Simulation summary

Within DFT (PBEsol), the band of the rock of CH3 bonded to O (mixed with the bend of OH bonded to Si; 7 modes per cell) at the reacting site before the step O-H* + O-Hf(OMe)3* → (O)2Hf(OMe)2* + MeOH (earlier: Hf(OMe)4 monomer binds at O-H and loses OMe as MeOH) on amorphous SiO2 surface model (OH coverage = 4.1 nm⁻²) (computational cell 1.5 nm² in area) (remark: not checked against measurements; one small patch, and a learned potential made the glass; rough, from few k-points) is found to have an IIR per cell (in-plane, x + y) of 70 km/mol.